DFT results

Within r²SCAN+rVV10, Pt substituting for Li (site 3 of 3) in beta-Li3TaO4 (C2/c) (1 in 12) is found to have a net spin moment of the cell of 1 μB and a largest spin moment on one atom of 0.642 μB.

Tl substituting for In in Sm3InN (Pm-3m) (1 in 8) was studied in HSEsol, where its net spin moment of the cell equals 129.9 μB and its largest spin moment on one atom equals 5.195 μB.